## H-terminated Ge(110) (apart from the reaction site), band of the bend of GeH bonded to two Ge (the lower in wavenumber of 2 such; one mode per cell) at the reacting site after the step GeH3* → GeH* + H2(g) (at two bonded surface atoms (Ge-GeH3 and Ge-H)), 1.4 nm² cell
rev-vdW-DF2 results
remark: not checked against measurements; the product may have lower forms
integrated IR absorption intensity per cell, polarised along the surface normal: 0.0 km/mol

## Si(110) with each topmost Si atom capped by a single H, band of the antisymmetric C-H stretch of CH3 bonded to Si (6 modes per cell) at the reacting site after the step Si-H* + SiMe3(NMe2) → Si-SiMe3* + HNMe2, 1.3 nm² cell
DFT-PBEsol results
remark: not checked against measurements; the product may have lower forms; rough, from few k-points
per-cell infrared absorption intensity summed over x and y in the surface plane: 32 km/mol